W (space group Im3̄m), interstitial helium diffusion, under 1 bar of He, as if the solution stayed dilute and no compound formed / PBEsol + harmonic transition-state theory on rescaled r2SCAN geometries and vibrations (remark: not checked against measurements; rough, as the barrier is comparable to kT) / log₁₀[Φ/(atoms m⁻¹ s⁻¹)] at 100 °C: -68.4 / log₁₀[Φ/(atoms m⁻¹ s⁻¹)] at 400 °C: -30.7 / log₁₀[Φ/(atoms m⁻¹ s⁻¹)] at 800 °C: -13.2
Pt (space group Fm-3m), F migration by the interstitial mechanism, under 1 bar of F2, as if the solution stayed dilute and no compound formed / r2SCAN + harmonic transition-state theory (remark: not checked against measurements; run without spin, though r2SCAN would give the crystal moments) / log₁₀[Φ/(atoms m⁻¹ s⁻¹)] at 100 °C: -22.2 / log₁₀[Φ/(atoms m⁻¹ s⁻¹)] at 400 °C: -4.0 / log₁₀[Φ/(atoms m⁻¹ s⁻¹)] at 800 °C: 4.5
Cu (space group Fm3̄m), interstitial helium diffusion, under 1 bar of He, as if the solution stayed dilute and no compound formed / PBEsol + harmonic transition-state theory on rescaled r2SCAN geometries and vibrations (remark: not checked against measurements; rough, as the barrier is comparable to kT) / log₁₀[Φ/(atoms m⁻¹ s⁻¹)] at 100 °C: -41.1 / log₁₀[Φ/(atoms m⁻¹ s⁻¹)] at 400 °C: -15.4 / log₁₀[Φ/(atoms m⁻¹ s⁻¹)] at 800 °C: -3.4
Ni₂Si (space group Pnma), interstitial oxygen diffusion, in the fastest direction, along [010], under 1 bar of O2, as if the solution stayed dilute and no compound formed / r2SCAN+rVV10 + harmonic transition-state theory on rescaled r2SCAN geometries and vibrations (remark: not checked against measurements) / log₁₀[Φ/(atoms m⁻¹ s⁻¹)] at 100 °C: 2.8 / log₁₀[Φ/(atoms m⁻¹ s⁻¹)] at 400 °C: 9.2 / log₁₀[Φ/(atoms m⁻¹ s⁻¹)] at 800 °C: 12.3
ScAl₃ (space group Pm3̄m), interstitial oxygen diffusion, under 1 bar each of H2O and H2, as if the solution stayed dilute and no compound formed / RPBE + harmonic transition-state theory on rescaled r2SCAN geometries and vibrations (remark: not checked against measurements; beyond the dilute limit, so only a formal value) / log₁₀[Φ/(atoms m⁻¹ s⁻¹)] at 100 °C: 18.0 / log₁₀[Φ/(atoms m⁻¹ s⁻¹)] at 400 °C: 19.2 / log₁₀[Φ/(atoms m⁻¹ s⁻¹)] at 800 °C: 19.8
AlOs (space group Pm3̄m), interstitial carbon diffusion, under 1 bar each of CH4 and H2, as if the solution stayed dilute and no compound formed / r2SCAN + harmonic transition-state theory (remark: not checked against measurements) / log₁₀[Φ/(atoms m⁻¹ s⁻¹)] at 100 °C: -30.6 / log₁₀[Φ/(atoms m⁻¹ s⁻¹)] at 400 °C: -4.6 / log₁₀[Φ/(atoms m⁻¹ s⁻¹)] at 800 °C: 7.7
TaC (space group Fm3̄m), interstitial chlorine diffusion, at rest Cl takes a site of C and pushes that atom out, under 1 bar each of HCl and H2, as if the solution stayed dilute and no compound formed / RPBE + harmonic transition-state theory on rescaled r2SCAN geometries and vibrations (remark: not checked against measurements; the small cell strains the interstitial, raising its energy; the small cell strains the saddle, raising its energy; a lower path may have been missed) / log₁₀[Φ/(atoms m⁻¹ s⁻¹)] at 100 °C: -154.4 / log₁₀[Φ/(atoms m⁻¹ s⁻¹)] at 400 °C: -78.0 / log₁₀[Φ/(atoms m⁻¹ s⁻¹)] at 800 °C: -42.5
Al₃Ru₂ (space group I4/mmm), interstitial nitrogen diffusion, in the fastest direction, within the (001) plane, under 1 bar of N2, as if the solution stayed dilute and no compound formed / RPBE + harmonic transition-state theory on rescaled r2SCAN geometries and vibrations (remark: not checked against measurements; reaching this path from the most stable site may cost more) / log₁₀[Φ/(atoms m⁻¹ s⁻¹)] at 100 °C: -9.0 / log₁₀[Φ/(atoms m⁻¹ s⁻¹)] at 400 °C: 2.9 / log₁₀[Φ/(atoms m⁻¹ s⁻¹)] at 800 °C: 8.5
AlMo₃ (space group Pm3̄n), interstitial chlorine diffusion, under 1 bar each of HCl and H2, as if the solution stayed dilute and no compound formed / RPBE + harmonic transition-state theory on rescaled r2SCAN geometries and vibrations (remark: not checked against measurements) / log₁₀[Φ/(atoms m⁻¹ s⁻¹)] at 100 °C: -86.5 / log₁₀[Φ/(atoms m⁻¹ s⁻¹)] at 400 °C: -40.3 / log₁₀[Φ/(atoms m⁻¹ s⁻¹)] at 800 °C: -18.9
Ir (space group Fm3̄m), interstitial boron diffusion, under 1 bar each of B2H6 and H2, as if the solution stayed dilute and no compound formed / r2SCAN+rVV10 + harmonic transition-state theory on rescaled r2SCAN geometries and vibrations (remark: the same calculation in r2SCAN missed its lab check on diffusivities; beyond the dilute limit, so only a formal value) / log₁₀[Φ/(atoms m⁻¹ s⁻¹)] at 400 °C: 3.5 / log₁₀[Φ/(atoms m⁻¹ s⁻¹)] at 800 °C: 12.7
Co (space group Fm3̄m), interstitial carbon diffusion, ferromagnetic, under 1 bar each of CH4 and H2, as if the solution stayed dilute and no compound formed / PBEsol + harmonic transition-state theory on rescaled RPBE geometries and vibrations (remark: the same calculation in RPBE missed its lab check on diffusivities) / log₁₀[Φ/(atoms m⁻¹ s⁻¹)] at 100 °C: -13.9 / log₁₀[Φ/(atoms m⁻¹ s⁻¹)] at 400 °C: 5.0
AlNi (space group Pm3̄m), interstitial bromine diffusion, under 1 bar each of HBr and H2, as if the solution stayed dilute and no compound formed / r2SCAN+rVV10 + harmonic transition-state theory on rescaled r2SCAN geometries and vibrations (remark: not checked against measurements; the small cell strains the interstitial, raising its energy; the small cell strains the saddle, raising its energy) / log₁₀[Φ/(atoms m⁻¹ s⁻¹)] at 100 °C: -99.7 / log₁₀[Φ/(atoms m⁻¹ s⁻¹)] at 400 °C: -47.7 / log₁₀[Φ/(atoms m⁻¹ s⁻¹)] at 800 °C: -23.5
RuAl (space group Pm-3m), He migration by the interstitial mechanism, under 1 bar of He, as if the solution stayed dilute and no compound formed / RPBE + harmonic transition-state theory on rescaled r2SCAN geometries and vibrations (remark: not checked against measurements; the barrier differs much at the rougher settings that chose the path) / log₁₀[Φ/(atoms m⁻¹ s⁻¹)] at 100 °C: -52.9 / log₁₀[Φ/(atoms m⁻¹ s⁻¹)] at 400 °C: -21.9 / log₁₀[Φ/(atoms m⁻¹ s⁻¹)] at 800 °C: -7.6
Rh (space group Fm-3m), Cl migration by the interstitial mechanism, under 1 bar each of HCl and H2, as if the solution stayed dilute and no compound formed / PBEsol + harmonic transition-state theory on rescaled r2SCAN geometries and vibrations (remark: not checked against measurements; the small cell strains the interstitial, raising its energy; the small cell strains the saddle, raising its energy) / log₁₀[Φ/(atoms m⁻¹ s⁻¹)] at 100 °C: -87.9 / log₁₀[Φ/(atoms m⁻¹ s⁻¹)] at 400 °C: -41.1 / log₁₀[Φ/(atoms m⁻¹ s⁻¹)] at 800 °C: -19.4
RhSi (space group Pnma), interstitial boron diffusion, in the fastest direction, along [100], under 1 bar each of B2H6 and H2, as if the solution stayed dilute and no compound formed / PBEsol + harmonic transition-state theory on rescaled r2SCAN geometries and vibrations (remark: not checked against measurements; beyond the dilute limit, so only a formal value) / log₁₀[Φ/(atoms m⁻¹ s⁻¹)] at 800 °C: 16.9
TiSi₂ (space group Fddd), interstitial fluorine diffusion, with a the shortest axis and c the longest, in the fastest direction, along [100], under 1 bar each of HF and H2, as if the solution stayed dilute and no compound formed / r2SCAN+rVV10 + harmonic transition-state theory on rescaled r2SCAN geometries and vibrations (remark: not checked against measurements) / log₁₀[Φ/(atoms m⁻¹ s⁻¹)] at 100 °C: -21.3 / log₁₀[Φ/(atoms m⁻¹ s⁻¹)] at 400 °C: -4.0 / log₁₀[Φ/(atoms m⁻¹ s⁻¹)] at 800 °C: 4.1
AlIr (space group Pm3̄m), interstitial nitrogen diffusion, under 1 bar of N2, as if the solution stayed dilute and no compound formed / PBEsol + harmonic transition-state theory on rescaled r2SCAN geometries and vibrations (remark: not checked against measurements; the real crystal is probably full of vacancies, unlike this ideal one) / log₁₀[Φ/(atoms m⁻¹ s⁻¹)] at 100 °C: -29.3 / log₁₀[Φ/(atoms m⁻¹ s⁻¹)] at 400 °C: -8.0 / log₁₀[Φ/(atoms m⁻¹ s⁻¹)] at 800 °C: 1.9
AlTiN₂ (space group I4₁/amd), interstitial hydrogen diffusion, no tunneling, in the fastest direction, within the (001) plane, under 1 bar of H2, as if the solution stayed dilute and no compound formed / r2SCAN+rVV10 + harmonic transition-state theory on rescaled r2SCAN geometries and vibrations (remark: not checked against measurements) / log₁₀[Φ/(atoms m⁻¹ s⁻¹)] at 100 °C: -20.3 / log₁₀[Φ/(atoms m⁻¹ s⁻¹)] at 400 °C: -2.8 / log₁₀[Φ/(atoms m⁻¹ s⁻¹)] at 800 °C: 5.3
TiN (space group Fm3̄m), interstitial boron diffusion, under 1 bar each of B2H6 and H2, as if the solution stayed dilute and no compound formed / r2SCAN+rVV10 + harmonic transition-state theory on rescaled r2SCAN geometries and vibrations (remark: not checked against measurements) / log₁₀[Φ/(atoms m⁻¹ s⁻¹)] at 100 °C: -57.6 / log₁₀[Φ/(atoms m⁻¹ s⁻¹)] at 400 °C: -19.6 / log₁₀[Φ/(atoms m⁻¹ s⁻¹)] at 800 °C: -1.9
Nb₂N (space group P3̄1m), interstitial hydrogen diffusion, no tunneling, in the fastest direction, within the (001) plane, under 1 bar of H2, as if the solution stayed dilute and no compound formed / PBEsol + harmonic transition-state theory on rescaled r2SCAN geometries and vibrations (remark: not checked against measurements; reaching this path from the most stable site may cost more; beyond the dilute limit, so only a formal value) / log₁₀[Φ/(atoms m⁻¹ s⁻¹)] at 100 °C: 13.3 / log₁₀[Φ/(atoms m⁻¹ s⁻¹)] at 400 °C: 15.7
Al (space group Fm-3m), H migration by the interstitial mechanism, no tunneling, under 1 bar of H2, as if the solution stayed dilute and no compound formed / r2SCAN+rVV10 + harmonic transition-state theory on rescaled r2SCAN geometries and vibrations (remark: the same calculation in r2SCAN missed its lab check on activation energies) / log₁₀[Φ/(atoms m⁻¹ s⁻¹)] at 100 °C: 5.8 / log₁₀[Φ/(atoms m⁻¹ s⁻¹)] at 400 °C: 11.9 / log₁₀[Φ/(atoms m⁻¹ s⁻¹)] at 800 °C: 14.8
Pd (space group Fm-3m), O migration by the interstitial mechanism, under 1 bar of O2, as if the solution stayed dilute and no compound formed / PBEsol + harmonic transition-state theory on rescaled r2SCAN geometries and vibrations (remark: the same calculation in r2SCAN missed its lab check on diffusivities; run without spin, though r2SCAN would give the crystal moments) / log₁₀[Φ/(atoms m⁻¹ s⁻¹)] at 100 °C: -4.6 / log₁₀[Φ/(atoms m⁻¹ s⁻¹)] at 400 °C: 5.5 / log₁₀[Φ/(atoms m⁻¹ s⁻¹)] at 800 °C: 10.2
AlSc (space group Pm3̄m), interstitial fluorine diffusion, under 1 bar each of HF and H2, as if the solution stayed dilute and no compound formed / RPBE + harmonic transition-state theory on rescaled r2SCAN geometries and vibrations (remark: not checked against measurements) / log₁₀[Φ/(atoms m⁻¹ s⁻¹)] at 100 °C: 4.7 / log₁₀[Φ/(atoms m⁻¹ s⁻¹)] at 400 °C: 10.7 / log₁₀[Φ/(atoms m⁻¹ s⁻¹)] at 800 °C: 13.5
MoC (space group P6̄m2), interstitial hydrogen diffusion, no tunneling, in the fastest direction, along [001], under 1 bar of H2, as if the solution stayed dilute and no compound formed / r2SCAN+rVV10 + harmonic transition-state theory on rescaled r2SCAN geometries and vibrations (remark: not checked against measurements; the barrier along one axis is at rougher settings; one hop wasn't confirmed by a DFT saddle, so a barrier may be higher) / log₁₀[Φ/(atoms m⁻¹ s⁻¹)] at 100 °C: 5.4 / log₁₀[Φ/(atoms m⁻¹ s⁻¹)] at 400 °C: 11.7 / log₁₀[Φ/(atoms m⁻¹ s⁻¹)] at 800 °C: 14.6
Mo₃Si (space group Pm3̄n), interstitial hydrogen diffusion, no tunneling, under 1 bar of H2, as if the solution stayed dilute and no compound formed / r2SCAN+rVV10 + harmonic transition-state theory on rescaled r2SCAN geometries and vibrations (remark: not checked against measurements) / log₁₀[Φ/(atoms m⁻¹ s⁻¹)] at 100 °C: 0.3 / log₁₀[Φ/(atoms m⁻¹ s⁻¹)] at 400 °C: 8.7 / log₁₀[Φ/(atoms m⁻¹ s⁻¹)] at 800 °C: 12.5
ZrN (space group Fm3̄m), interstitial fluorine diffusion, under 1 bar each of HF and H2, as if the solution stayed dilute and no compound formed / r2SCAN+rVV10 + harmonic transition-state theory on rescaled r2SCAN geometries and vibrations (remark: not checked against measurements) / log₁₀[Φ/(atoms m⁻¹ s⁻¹)] at 100 °C: -40.6 / log₁₀[Φ/(atoms m⁻¹ s⁻¹)] at 400 °C: -14.7 / log₁₀[Φ/(atoms m⁻¹ s⁻¹)] at 800 °C: -2.6
Ni₃Si (space group Pm3̄m), interstitial carbon diffusion, under 1 bar each of CH4 and H2, as if the solution stayed dilute and no compound formed / r2SCAN+rVV10 + harmonic transition-state theory on rescaled r2SCAN geometries and vibrations (remark: not checked against measurements) / log₁₀[Φ/(atoms m⁻¹ s⁻¹)] at 100 °C: -33.4 / log₁₀[Φ/(atoms m⁻¹ s⁻¹)] at 400 °C: -5.9 / log₁₀[Φ/(atoms m⁻¹ s⁻¹)] at 800 °C: 7.2
Ta (space group Im3̄m), interstitial oxygen diffusion, under 1 bar of O2, as if the solution stayed dilute and no compound formed / PBEsol + harmonic transition-state theory on rescaled r2SCAN geometries and vibrations (remark: the same calculation in r2SCAN missed its lab check on diffusivities; beyond the dilute limit, so only a formal value) / log₁₀[Φ/(atoms m⁻¹ s⁻¹)] at 100 °C: 55.4 / log₁₀[Φ/(atoms m⁻¹ s⁻¹)] at 400 °C: 38.6 / log₁₀[Φ/(atoms m⁻¹ s⁻¹)] at 800 °C: 30.9
IrSi (space group Pnma), O migration by the interstitial mechanism, in the fastest direction, along [010], under 1 bar of O2, as if the solution stayed dilute and no compound formed / r2SCAN + harmonic transition-state theory (remark: not checked against measurements; one hop wasn't confirmed by a DFT saddle, so a barrier may be higher) / log₁₀[Φ/(atoms m⁻¹ s⁻¹)] at 100 °C: 11.3 / log₁₀[Φ/(atoms m⁻¹ s⁻¹)] at 400 °C: 14.0 / log₁₀[Φ/(atoms m⁻¹ s⁻¹)] at 800 °C: 15.2
Al₃Nb (space group I4/mmm), interstitial fluorine diffusion, in the fastest direction, within the (001) plane, under 1 bar each of HF and H2, as if the solution stayed dilute and no compound formed / r2SCAN + harmonic transition-state theory (remark: not checked against measurements; a lower path may have been missed; the barrier differs much at the rougher settings that chose the path) / log₁₀[Φ/(atoms m⁻¹ s⁻¹)] at 100 °C: -15.9 / log₁₀[Φ/(atoms m⁻¹ s⁻¹)] at 400 °C: -0.8 / log₁₀[Φ/(atoms m⁻¹ s⁻¹)] at 800 °C: 6.2
Fe (space group Im-3m), H migration by the interstitial mechanism, ferromagnetic, no tunneling, under 1 bar of H2, as if the solution stayed dilute and no compound formed / RPBE + harmonic transition-state theory (remark: this method missed its lab check on activation energies; rough, as the barrier is comparable to kT) / log₁₀[Φ/(atoms m⁻¹ s⁻¹)] at 100 °C: 13.9 / log₁₀[Φ/(atoms m⁻¹ s⁻¹)] at 400 °C: 16.3 / log₁₀[Φ/(atoms m⁻¹ s⁻¹)] at 800 °C: 17.4
Al₂Au (space group Fm3̄m), interstitial oxygen diffusion, under 1 bar each of H2O and H2, as if the solution stayed dilute and no compound formed / r2SCAN+rVV10 + harmonic transition-state theory on rescaled r2SCAN geometries and vibrations (remark: not checked against measurements) / log₁₀[Φ/(atoms m⁻¹ s⁻¹)] at 100 °C: 11.6 / log₁₀[Φ/(atoms m⁻¹ s⁻¹)] at 400 °C: 15.6 / log₁₀[Φ/(atoms m⁻¹ s⁻¹)] at 800 °C: 17.6